Q: What does DFT (r2SCAN) give for Cs3 Fe1 O3 [P2$_1$/c, no. 14]?
A: The magnetization M is 0.0 μB per atom.

Q: What does DFT (r2SCAN) give for MgTa2N4 [Cmcm]?
A: The magnetization M is 0.0 μB per atom.

Task: estimate the r2SCAN+rVV10 result for O8 Ra1 Te3 [P4$_2$/m, no. 84].
Answer: magnetization M 0.0 μB per atom

Task: estimate the DFT (r2SCAN) result for C3 Ho2 W2 [C2/m, no. 12] (remark: 4f moments left out).
Answer: magnetization M 0.0 μB per atom

Task: estimate the DFT (r2SCAN) result for Cr1 Ga1 O3 [C2/m, no. 12].
Answer: magnetization M 0.0 μB per atom

Task: estimate the DFT (r2SCAN) result for VFeAs2 [P21/m].
Answer: magnetization M 0.0 μB per atom

Task: estimate the DFT (r2SCAN) result for C4 Nb1 Ti3 [R$\bar{3}$m, no. 166].
Answer: magnetization M 0.0 μB per atom

Q: What does DFT (r2SCAN) give for thortveitite-type Ca$_2$As$_2$O$_7$?
A: The magnetization M is 0.0 μB per atom.

Task: estimate the DFT (r2SCAN) result for Al9 B1 Ca1 O18 Zr1 [P6$_3$/m, no. 176].
Answer: magnetization M 0.0 μB per atom

Q: What does r2SCANh give for Ba2 O10 Rb1 Ta3 [P4/mmm, no. 123]?
A: The magnetization M is 0.0 μB per atom.

Task: estimate the DFT (r2SCAN) result for Hf1 O8 S2 [Pnma, no. 62].
Answer: magnetization M 0.0 μB per atom

Q: What does r2SCAN+rVV10 give for HfTa5Mo6 [Immm]?
A: The magnetization M is 0.0 μB per atom.

Q: What does DFT (r2SCAN) give for C2 Fe1 Sc1 [P4/nmm, no. 129]?
A: The magnetization M is 0.0 μB per atom.

Q: What does r2SCAN+rVV10 give for Ag1 In1 Se3 Zn1 [I$\bar{4}$2d, no. 122]?
A: The magnetization M is 0.0 μB per atom.

Q: What does optB86b-vdW give for As1 Bi1 Te3 [R3m, no. 160]?
A: The magnetization M is 0.0 μB per atom.

Task: estimate the DFT (r2SCAN) result for Ni3 Pd1 Si4 [Pm, no. 6].
Answer: magnetization M 0.0 μB per atom

Task: estimate the r2SCAN+U result for Li4 Ni3 O16 Sb2 Ti3 [C2/m, no. 12].
Answer: magnetization M 0.0 μB per atom

Task: estimate the PBE0 result for Hf1 O4 Zr1 [P2$_1$/c, no. 14].
Answer: magnetization M 0.0 μB per atom

Task: estimate the rev-vdW-DF2 result for LiBa2Ge [R3m].
Answer: magnetization M 0.0 μB per atom

Task: estimate the DFT (r2SCAN) result for Cu6TaNbS8 [P-4m2].
Answer: magnetization M 0.0 μB per atom

Task: estimate the r2SCAN+rVV10 result for Bi2 Ca1 Te4 [R$\bar{3}$m, no. 166].
Answer: magnetization M 0.0 μB per atom

Task: estimate the DFT (r2SCAN) result for Al1 Ga2 In1 O6 [P$\bar{1}$, no. 2].
Answer: magnetization M 0.0 μB per atom

Task: estimate the DFT (r2SCAN) result for FeCo6Al5 [Cmmm].
Answer: magnetization M 0.0 μB per atom

Q: What does DFT (r2SCAN) give for LaCoGe3 [I4mm]?
A: The magnetization M is 0.0 μB per atom.